{"compound": "KGeVCl6", "space_group": "P312, #149", "method": "HSE06 hybrid DFT", "cell volume per atom [A^3/atom]": 29.1}